Calculated properties

formula; system; functional; remark; result
β-Si3N4(0001) with 6.0 OH and 6.0 NH per nm², carrying the product of O-H* + Mo(C6H6)2 → O-Mo(C6H6)(C6H6·H)*; H2 adsorbed, slab cell with a surface area of 1.50 nm²; transition-state theory on r2SCAN+rVV10; "not checked against measurements; the slab has a lower form"; "log₁₀ of the Arrhenius prefactor for desorption of the intact molecule, in s⁻¹, at 250 °C 12.8; 250 °C rate constant for desorption as the intact molecule, as log10(k/s⁻¹) 12.9; 350 °C rate constant for desorption as the intact molecule, as log10(k/s⁻¹) 12.9; 450 °C rate constant for desorption as the intact molecule, as log10(k/s⁻¹) 12.9"
amorphous HfO2 with 6.7 OH/nm²; "(cyclopentadienyl)tris(dimethylamido)hafnium adsorbed on a full inhibitor layer of 1,3-dimethylimidazol-2-ylidene (bound by IMe + H* → C5H9N2*; 0.8 per nm²), slab cell with a surface area of 1.19 nm²"; transition-state theory on r2SCAN+rVV10; "not checked against measurements; it binds more strongly between the inhibitors; one patch of a glass that a learned potential made; with estimated vibrations"; "log₁₀ of the Arrhenius prefactor for desorption of the intact molecule, in s⁻¹, at 250 °C 23.0; 150 °C rate constant for desorption as the intact molecule, as log10(k/s⁻¹) 7.4; 250 °C rate constant for desorption as the intact molecule, as log10(k/s⁻¹) 10.4; 350 °C rate constant for desorption as the intact molecule, as log10(k/s⁻¹) 12.4"
bare Cu(111) slab; "tricarbonyl(trimethylenemethane)ruthenium adsorbed on a full inhibitor layer of pivalic acid (bound by tBuCOOH → C5H9O2* + ½ H2; 3.4 per nm²), less one molecule per cell,, slab cell with a surface area of 1.48 nm²"; transition-state theory on r2SCAN+rVV10; "not checked against measurements; the inhibitors move aside, over an unknown barrier; with estimated vibrations"; "log₁₀ of the Arrhenius prefactor for desorption of the intact molecule, in s⁻¹, at 250 °C 18.1; 150 °C rate constant for desorption as the intact molecule, as log10(k/s⁻¹) 4.2; 250 °C rate constant for desorption as the intact molecule, as log10(k/s⁻¹) 6.9; 350 °C rate constant for desorption as the intact molecule, as log10(k/s⁻¹) 8.6"
O-Mo(PhEt)(PhEt·H)*-modified a-TiO2 (4.1 OH per square nanometre), the chemisorbed product of O-H* + Mo(PhEt)2 → O-Mo(PhEt)(PhEt·H)*; H2 adsorbed, slab cell with a surface area of 1.46 nm²; transition-state theory on r2SCAN+rVV10; "not checked against measurements; one patch of a glass that a learned potential made; the precursor's own reaction is doubtful"; "log₁₀ of the Arrhenius prefactor for desorption of the intact molecule, in s⁻¹, at 250 °C 12.2; 150 °C rate constant for desorption as the intact molecule, as log10(k/s⁻¹) 12.3; 250 °C rate constant for desorption as the intact molecule, as log10(k/s⁻¹) 12.3; 350 °C rate constant for desorption as the intact molecule, as log10(k/s⁻¹) 12.3; 450 °C rate constant for desorption as the intact molecule, as log10(k/s⁻¹) 12.3"
clean TiN(100) surface; "HfCl4 adsorbed on a full inhibitor layer of aniline (bound by aniline → C6H6N* + ½ H2; 4.5 per nm²), less one molecule per cell,, slab cell with a surface area of 1.78 nm²"; transition-state theory on r2SCAN+rVV10; "not checked against measurements; with estimated vibrations"; "log₁₀ of the Arrhenius prefactor for desorption of the intact molecule, in s⁻¹, at 250 °C 18.0; 150 °C rate constant for desorption as the intact molecule, as log10(k/s⁻¹) 9.9; 250 °C rate constant for desorption as the intact molecule, as log10(k/s⁻¹) 11.5; 350 °C rate constant for desorption as the intact molecule, as log10(k/s⁻¹) 12.5"
bare Co(0001) slab; "MoCl5 adsorbed on a full inhibitor layer of trimethoxy(propyl)silane (bound by Si(nPr)(OMe)3 → SiC6H15O3* + ½ H2; 1.4 per nm²), slab cell with a surface area of 1.47 nm²"; transition-state theory on r2SCAN+rVV10; "not checked against measurements; with estimated vibrations"; log₁₀ of the Arrhenius prefactor for desorption of the intact molecule, in s⁻¹, at 400 °C 17.9
clean (001) surface of C54-type TiSi2; "H2 adsorbed on a full inhibitor layer of butanethiol (bound by BuSH → C4H9S* + H*; 5.1 per nm²), slab cell with a surface area of 1.57 nm²"; transition-state theory on r2SCAN+rVV10; "this method missed its lab check on layers' densities and losses; the slab has a lower form"; "log₁₀ of the Arrhenius prefactor for desorption of the intact molecule, in s⁻¹, at 250 °C 11.7; 150 °C rate constant for desorption as the intact molecule, as log10(k/s⁻¹) 12.4; 250 °C rate constant for desorption as the intact molecule, as log10(k/s⁻¹) 12.3; 350 °C rate constant for desorption as the intact molecule, as log10(k/s⁻¹) 12.2; 450 °C rate constant for desorption as the intact molecule, as log10(k/s⁻¹) 12.1"